Computed values

Within LAK on r2SCAN geometries, an O atom (bonded to 2 In and 1 Zn; 2.82 Å from the defect) at interstitial H (charge -1; as H on metal; nearest metals Zn at 1.8 Å, In at 2.0 Å, Ga at 2.8 Å, Ga at 3.1 Å and In at 3.2 Å) in amorphous InGaZnO4 (a-InGaZnO4) (remark: such values missed their lab check; a learned potential made the glass; usually not the lowest form at this charge) is found to have a ¹⁷O quadrupolar coupling constant C_Q of -2.88 MHz.
An O atom (of a hydroxyl; neighbours In at 2.26 Å (which has 6 O), In at 2.28 Å (5 O), In at 2.33 Å (6 O); H at 0.980 Å; 0.98 Å from the defect) at interstitial H (charge +1; as a hydroxyl; nearest metals In at 2.7 Å, In at 2.7 Å, Ga at 2.8 Å, In at 2.8 Å and In at 2.9 Å) in amorphous indium gallium oxide with an atomic In:Ga ratio of 1:1 was studied in r2SCAN (remark: such values missed their lab check; a learned potential made the glass; includes a lasting rearrangement of the glass), where its ¹⁷O quadrupolar coupling constant C_Q equals -5.30 MHz and its asymmetry parameter of the nuclear quadrupole interaction equals 0.27.
Within ωB97X-D3(BJ), gaseous GaMe3(AsH3)⁺ (doublet, cation of: (arsine)trimethylgallium) is found to have a maximum C-Ga-C angle of 143 °.
Within LDA, anatase TiO2 with 2 Ba for Ti and 2 O vacancies in 8 formula units (lowest arrangement found, stress-free, space group P-1, the ideal anatase cell's axes a ≤ b) (remark: not checked against measurements; the anatase cell is probably only metastable) is found to have an a-axis length of 3.706 Å, a lattice parameter b of 3.831 Å, a lattice parameter c of 10.880 Å, a unit-cell volume per formula unit (V/Z) of 37.91 Å³ and a maximum deviation of the cell angles from 90° of 10.2 °.